Calculated properties

At the r2SCAN level, a Ca$_{Pb}$ center in rock-salt PbTe (1-in-16 replacement) shows a lattice parameter along the a axis of 6.531 Å, a mean dopant-site bond length (CN = 6) of 3.231 Å and a ΔV$_{atom}$/V$_{atom}$ of -0.212 %.